crystal  space group  case  theory  remark  result
Co4Fe3Si  I4/mmm, tetragonal  -  r2SCAN  -  density of states N(E) averaged over approximately EF ± 0.4 eV 0.387 states/eV per atom; spin polarization near the Fermi level -27.42 %; max. atomic spin moment ms 3.086 μ_B; configurational energy (P4/mmm ordering taken as zero) 13.88 meV atom⁻¹
Ge2ZrSnO6  Pm, monoclinic  -  SevenNet-l3i5 (machine-learned potential)  without LO-TO splitting  maximum zone-center phonon frequency (no LO-TO splitting) 702 cm-1
CuPdRhZr  Pmmm, orthorhombic  -  TPSS  -  formation energy from the elements -0.63 eV/atom
C4Br2F6Te  C2/c, monoclinic  at 1.5 GPa  r²SCAN+D3(BJ)  -  computed lowest direct band-gap energy E_dir 2.618 eV